DFT results

optB86b-vdW on r²SCAN geometries run on Ta (P4_2/mnm), Mn_i migration (remark: not checked against measurements) finished: transition-state solution energy of Mn, highest saddle, vs. elemental bulk Mn = 2.85 eV
DFT-r2SCAN run on HfB2 (P6/mmm), Al_i migration (remark: not checked against measurements; may not be converged with the cell's size) finished: transition-state solution energy of Al, highest saddle, vs. elemental bulk Al = 13.62 eV